DFT results

Within mBEEF, In4AsSb3 (P3m1) is found to have a formation energy of -0.2 eV atom⁻¹.